According to RPBE, W self-diffusion along the Σ11 (113)[1-10] symmetric tilt grain boundary in bcc W (remark: the same calculation in r2SCAN missed its lab check) has a migration barrier of the W vacancy (along [1-10]) of 1.71 eV, a migration barrier of the W vacancy (along [33-2]) of 1.71 eV, a migration barrier of the W self-interstitial (along [1-10]) of 0.94 eV and a migration barrier of the W self-interstitial (along [33-2]) of 1.46 eV.